First-principles data

We ran r²SCAN+rVV10 on polar orthorhombic HfO₂ with Sn substituting for 6.25% of the cations ((001) film, -2% biaxial strain, Hf₃₀Sn₂O₆₄ SQS cell, single domain, axis 1 = long axis, axis 3 ∥ P (fluorite reference)) and found that its frozen-ion piezoelectric constant e33 is 0.65 C/m2, its internal-strain term of e33 is -1.56 C/m2 and its clamped-ion elastic stiffness constant c33 is 469 GPa.